Calculated properties

monoclinic ZrO2 (P21/c), Mn on Zr's site, charge 0, spin 3/2, about C1 symmetry, nucleus: Zr with 7 O at 2.06 to 2.28 Å, 3.3 Å from the atom with the most spin | PBEsol on HSE06 geometries (remark: not checked against measurements) | C$_Q$(⁹¹Zr): -30.2 MHz
splitting of H$_2$* into 2 H* on Al-terminated Al$_3$Ta(110) with I precoverage of 6.5 per nm², 1.4 nm² of surface per periodic cell | optB88-vdW//rev-vdW-DF2 (remark: the same calculation in rev-vdW-DF2 missed its lab check on clean surfaces' barriers; the surface itself rearranges; the layer rearranges into a lower form than its reference; the layer has a lower arrangement that the search missed; the layer rearranges into a higher form than its reference, and a lower one may exist; the saddle is mainly another motion than the bond's breaking) | reverse reaction barrier with respect to separately adsorbed products: 0.99 eV
amorphous In-Ga-Zn-O (In:Ga:Zn = 4:1:1), O atom (bonded to 4 In; 3.40 Å from the defect) at interstitial H (charge +1; as a hydroxyl; nearest metals Ga at 2.7 Å, In at 2.7 Å, In at 2.8 Å, In at 2.9 Å and In at 3.0 Å) | HSE06 on r²SCAN geometries (remark: such values missed their lab check; a learned potential made the glass; includes a lasting rearrangement of the glass) | ¹⁷O quadrupolar coupling constant C_Q: 3.07 MHz
rutile TiO2 (P42/mnm), Ni on Ti's site, net spin 1 μB at charge -1 and 2 μB at charge -2 | HSE06 (remark: depends on the cell's size; the host also self-traps holes; such energies were too low in their lab check) | vertical valence-band-to-defect transition energy, initial charge -1: 2.03 eV